Computed values

| Crystal | System | Functional | Remark | Result |
|---|---|---|---|---|
| tantalum–gold neutral-atom pair in isolation | different orbitals for different spins, lowest state found | scalar-relativistic r²SCAN | - | net number of unpaired electrons at 1.6 Å 4; net number of unpaired electrons at 1.8 Å 4; net number of unpaired electrons at 2 Å 4; net number of unpaired electrons at 2.2 Å 4 |
| argon–rubidium neutral-atom pair in isolation | different orbitals for different spins, lowest state found | scalar-relativistic r²SCAN | - | net number of unpaired electrons at 3.25 Å 1; net number of unpaired electrons at 3.5 Å 1 |
| aluminum–calcium neutral-atom pair in isolation | different orbitals for different spins, lowest state found | scalar-relativistic r²SCAN | - | net number of unpaired electrons at 0.45 Å 1; net number of unpaired electrons at 0.5 Å 1; net number of unpaired electrons at 0.6 Å 1; net number of unpaired electrons at 0.7 Å 1; net number of unpaired electrons at 0.8 Å 1; net number of unpaired electrons at 0.9 Å 3 |
| an isolated pair of neutral O and Cr atoms | lowest electronic state found, spin-unrestricted | scalar-relativistic Hartree-Fock | unlike r2SCAN's | net number of unpaired electrons at 0.2 Å 2; net number of unpaired electrons at 0.4 Å 2; net number of unpaired electrons at 0.45 Å 2; net number of unpaired electrons at 0.8 Å 4; net number of unpaired electrons at 0.9 Å 4; net number of unpaired electrons at 1 Å 4 |
| carbon–lutetium neutral-atom pair in isolation | different orbitals for different spins, lowest state found | scalar-relativistic LDA | unlike r2SCAN's | net number of unpaired electrons at 0.25 Å 3 |
| neon–arsenic neutral-atom pair in isolation | different orbitals for different spins, lowest state found | scalar-relativistic r²SCAN | - | net number of unpaired electrons at 1.6 Å 1; net number of unpaired electrons at 1.8 Å 1; net number of unpaired electrons at 2 Å 3; net number of unpaired electrons at 2.2 Å 3; net number of unpaired electrons at 2.4 Å 3; net number of unpaired electrons at 2.6 Å 3 |
| helium–osmium neutral-atom pair in isolation | different orbitals for different spins, lowest state found | scalar-relativistic CCSD(T) | unlike r2SCAN's | net number of unpaired electrons at 0.8 Å 2; net number of unpaired electrons at 0.9 Å 2; net number of unpaired electrons at 1 Å 2; net number of unpaired electrons at 1.1 Å 2; net number of unpaired electrons at 1.2 Å 2 |
| tellurium–iodine neutral-atom pair in isolation | different orbitals for different spins, lowest state found | scalar-relativistic PBE0 | unlike r2SCAN's | net number of unpaired electrons at 0.35 Å 1; net number of unpaired electrons at 0.9 Å 3 |
| aluminum–gold neutral-atom pair in isolation | different orbitals for different spins, lowest state found | scalar-relativistic r²SCAN | - | net number of unpaired electrons at 0.25 Å 2; net number of unpaired electrons at 0.3 Å 2; net number of unpaired electrons at 0.35 Å 2; net number of unpaired electrons at 0.4 Å 2; net number of unpaired electrons at 0.45 Å 2; net number of unpaired electrons at 0.5 Å 2 |
| an isolated pair of neutral Mn and Rb atoms | lowest electronic state found, spin-unrestricted | scalar-relativistic r²SCAN | - | net number of unpaired electrons at 1.2 Å 2; net number of unpaired electrons at 1.3 Å 2; net number of unpaired electrons at 1.5 Å 2; net number of unpaired electrons at 1.6 Å 2; net number of unpaired electrons at 1.8 Å 4; net number of unpaired electrons at 2 Å 4 |
| an isolated pair of neutral Mn and W atoms | lowest electronic state found, spin-unrestricted | scalar-relativistic r²SCAN | spin-contaminated, so the true ground state's may differ | net number of unpaired electrons at 1.8 Å 1; net number of unpaired electrons at 2 Å 1 |
| an isolated pair of neutral Ta and W atoms | lowest electronic state found, spin-unrestricted | scalar-relativistic Hartree-Fock | unlike r2SCAN's | net number of unpaired electrons at 0.45 Å 3; net number of unpaired electrons at 0.5 Å 3 |